SevenNet-l3i5 (machine-learned potential) run on ScRhSi [#189] finished: formation energy = -1.11 eV per atom